First-principles data

* Ge•(Si₂Ge) dangling bond near the relaxed Si₀.₂₅Ge₀.₇₅(001)/SiO₂ boundary, within Si₀.₂₅Ge₀.₇₅, 1.4 Å from interface no. 1: HISS (remark: one site in one model; the same calculation in HSE06 failed its lab check on Si and SiC) E(+1/0) − EV, with EV of Si₀.₂₅Ge₀.₇₅ 0.05 eV, E(0/-1) − EV, with EV of Si₀.₂₅Ge₀.₇₅ 0.78 eV